First-principles data

Compound & Symmetry & Case & Method & Result \\
\hline
In$_2$ZnSe$_2$S$_2$ & P1 & calculated at 300 K & r2SCAN+rVV10 & cutoff frequency for 50% of the phonon heat transport in 100 nm grains 43 cm^-1; cutoff frequency for 90% of the phonon heat transport in 100 nm grains 75 cm^-1 \\
NbZrCrO$_6$ & P4$_2$nm & - & r2SCAN+U and HSE06 & C11 275 GPa; C12 190 GPa; C13 155 GPa; C33 454 GPa; C44 102 GPa; C66 210 GPa \\